First-principles data

orthorhombic MgCu$_2$SiS$_2$Te$_2$ (Fmm2) by PBEsol+D3(BJ) -> enthalpy of formation -0.4 eV/atom
AuAlS2 (R-3m) by r2SCAN meta-GGA -> enthalpy of formation -0.9 eV/atom
rhombohedral LaTi$_2$Zn$_9$ (R$\bar{3}$m) by BEEF-vdW (remark: doubtful: it includes the strain energy of another functional's geometry) -> enthalpy of formation -0.2 eV/atom
PdTl2F6 (P-3m1) by GGA-PBEsol -> enthalpy of formation -1.6 eV/atom
Al5 Co2 Ir1 Ni1 Pt1 (Cm, no. 8) by MACE-MPA-0 (machine-learned potential) -> enthalpy of formation -0.7 eV/atom
orthorhombic CrRu$_2$Pt$_3$ (Amm2) by r²SCAN-L (remark: doubtful: it includes the strain energy of another functional's geometry) -> enthalpy of formation 0.0 eV/atom
rhombohedral Mo$_6$Ni$_7$ (R$\bar{3}$m) by TM (remark: doubtful: it includes the strain energy of another functional's geometry) -> enthalpy of formation 0.0 eV/atom
hexagonal V$_4$AuSiC$_2$ (P$\bar{6}$m2) by rMS-RPBEl (remark: doubtful: it includes the strain energy of another functional's geometry) -> enthalpy of formation -0.5 eV/atom
monoclinic TaW$_2$S$_5$Se (Cm) by BEEF-vdW -> enthalpy of formation -0.9 eV/atom
hexagonal ZrNi$_2$Sn (P6$_3$/mmc) by GAM (remark: doubtful: it includes the strain energy of another functional's geometry) -> enthalpy of formation -0.5 eV/atom
tetragonal Nb$_3$Te$_2$ (I4/mmm) by DFT-LDA (remark: doubtful: it includes the strain energy of another functional's geometry) -> enthalpy of formation -0.3 eV/atom
monoclinic YNiF$_5$ (C2/c) by HSE06 hybrid DFT (remark: not the ground state) -> enthalpy of formation -3.5 eV/atom
hexagonal Ru$_2$Co$_3$Cu$_5$ (P$\bar{6}$m2) by r2SCAN meta-GGA (remark: doubtful: it includes the strain energy of another functional's geometry) -> enthalpy of formation 0.1 eV/atom
orthorhombic W$_2$Ru$_2$CoPdSi$_6$ (Fmm2) by DFT-LDA (remark: doubtful: it includes the strain energy of another functional's geometry) -> enthalpy of formation -0.2 eV/atom
YScSe2 (P-3m1) by HSE06 hybrid DFT (remark: doubtful: it includes the strain energy of another functional's geometry) -> enthalpy of formation -1.8 eV/atom
cubic CaWF$_6$ (Fm$\bar{3}$m) by TM (remark: doubtful: it includes the strain energy of another functional's geometry) -> enthalpy of formation -2.8 eV/atom
rhombohedral SrCa$_2$Zn$_8$Ga (R$\bar{3}$m) by r2SCAN meta-GGA -> enthalpy of formation -0.3 eV/atom
rhombohedral AuAg$_4$ (R$\bar{3}$m) by PET-OMAD-S (machine-learned potential) -> enthalpy of formation 0.0 eV/atom
Li2NbF6 (P-31m) by SevenNet-0 (machine-learned potential) -> enthalpy of formation -2.9 eV/atom
Y3MnAl3Ge2 (P-62m) by SevenNet-0 (machine-learned potential) -> enthalpy of formation -0.7 eV/atom
K2AuCoO4 (Amm2) by GGA-PBEsol -> enthalpy of formation -1.1 eV/atom
orthorhombic Pb$_8$Se$_3$S$_3$Te$_2$ (F222) by HSE06 hybrid DFT -> enthalpy of formation -0.5 eV/atom
tetragonal CsNaHgTe$_2$ (I$\bar{4}$m2) by WC -> enthalpy of formation -0.8 eV/atom
tetragonal ordered Mg$_{0.5}$Zn$_{0.5}$Pd (P4/mmm) by r2SCAN meta-GGA -> enthalpy of formation -0.7 eV/atom